DFT results

MnSn (P6/mmm, #191), (20-21)-oriented surface by r2SCAN -> γ<sub>surf</sub> 1.0 J/m^2
PaZr2 (Cmcm), (111) surface by r2SCAN+rVV10 -> γ<sub>surf</sub> 2.1 J/m^2
orthorhombic MgSnN<sub>2</sub>, (110)-oriented surface by r2SCAN (remark: may be polar) -> γ<sub>surf</sub> 1.8 J/m^2
Zr<sub>2</sub>NbSi<sub>2</sub> (P4/mbm, #127), (111)-oriented surface by r2SCAN -> γ<sub>surf</sub> 2.3 J/m^2